Nb6AlSb (Pm-3), on the lattice of Nb6AlAs by DFT-PBE -> density of electronic states g(E) within roughly 0.2 eV on either side of the Fermi level 1.271 states/eV per atom
scandium tantalum niobium selenide Sc₂TaNbSe₆ (R3), +2% biaxial strain in the (0001) plane by DFT-PBE -> density of electronic states g(E) within roughly 0.2 eV on either side of the Fermi level 0.558 states/eV per atom, E_strain 5.454 meV atom⁻¹, average in-plane normal stress (+ tensile, − compressive) 1.883 GPa